Computed values

SrRhSn (P4/nmm), (100) surface, 13.4 Å film; DFT (PBEsol); density of states within about 0.2 eV of the Fermi level 0.671 states/eV per atom
brownmillerite-type C2A, point defect Ta_Ca, sublattice concentration 1/8; DFT (PBEsol); net spin moment of the cell 1 μB; largest spin moment on one atom 0.376 μB
strontium metavanadate(001) surface (C2/c), t_film = 8.4 Å; r2SCAN meta-GGA; ionization potential 6.9 eV
RhCo3Sb12 (R-3), point defect Bi_Sb (next to 1 Co, 1 Rh and 2 Sb), sublattice concentration 1/24; GAM; calculated gap between filled and empty levels 0.029 eV
mullite-type Bi2Al4O9, point defect In_Al (6-fold site), sublattice concentration 1/8; evGW@r²SCAN; calculated widest gap near the Fermi level 5.122 eV; calculated gap between filled and empty levels 5.122 eV
MgIrP (Pnma); rMS-RPBEl; density of states within about 0.4 eV of the Fermi level 0.315 states/eV per atom
Pd3Te2(110) surface (Cmcm), t_film = 3.7 Å; DFT-LDA; work function 4.7 eV
CaMnF6 (R-3), neutral point defect Mn_i, 32-site supercell; DFT (PBEsol); largest shift of a host atom 0.346 Å
Ag4Zn (C2/m), Mg substituting for Zn, 1 in 7; r2SCAN meta-GGA; lattice constant a 4.874 Å; lattice constant b 14.69 Å; lattice constant c 2.916 Å; mean distance from the doped site to its 12 nearest neighbours 2.881 Å; change in volume per atom 0.696 %
CsAuTe (Pmma), neutral Au-on-Cs antisite, 24-atom cell, from the pure elements; vdW-DF-cx (remark: doubtful: it includes the strain energy of another functional's geometry); formation energy 3.7 eV
Hg2Mg3STe2Se2 (Pm); DFT (PBEsol); volume 29 Å³/atom
MnFe3Au8Zn4 (Pm-3m); MS2; magnetic moment 0.8 μB/atom
Sc2Mn2Ga2C (C2/m), (010) surface, 6.6 Å film; DFT (PBEsol); density of states within about 0.2 eV of the Fermi level 0.757 states/eV per atom; spin polarisation near the Fermi level -5.23 %; largest spin moment on one atom 2.355 μB
Ta3NbMn2Ru6 (I4mm); MACE-MPA-0 (machine-learned potential); volume 15 Å³/atom
SrAu4Sn (F-43m), point defect K_Sr, sublattice concentration 1/4; AM05 (remark: doubtful: it includes the strain energy of another functional's geometry); substitution energy 2.0 eV
IrPtGe2(001) surface (P21/m), t_film = 18.6 Å; BEEF-vdW; work function 4.7 eV